According to r2SCAN+rVV10, Reuss's bound at 300 K, NaCl-type SnAs has a BR (300 K, r2SCAN) of 70 GPa.